Sr2PdZn3Ga4 (space group C222), Pb substitutional on Ga (site 2 of 3), 1 in 12 | GGA-PBEsol | lattice constant a 6.207 angstrom | b-axis lattice constant 6.212 angstrom | lattice parameter c 10.45 angstrom | average distance from the dopant site to its 4 nearest neighbors 2.772 angstrom | relative change in volume per atom 2.075 %
HfZrMoRh (space group P4mm), Pd substitutional on Rh, 1 in 8 | r2SCAN meta-GGA | lattice constant a 3.298 angstrom | lattice parameter c 6.584 angstrom | average distance from the dopant site to its 8 nearest neighbors 2.878 angstrom | relative change in volume per atom 0.335 %
Mn2Pd6Sn (space group P-1), Mo substitutional on Mn, 1 in 8 | GGA-PBEsol | lattice constant a 4.700 angstrom | b-axis lattice constant 4.832 angstrom | lattice parameter c 6.249 angstrom | average distance from the dopant site to its 12 nearest neighbors 2.745 angstrom | relative change in volume per atom 0.004 %
Zr2Rh2In (space group P4/mbm) | r2SCAN meta-GGA | lattice constant a 7.514 angstrom | lattice parameter c 3.309 angstrom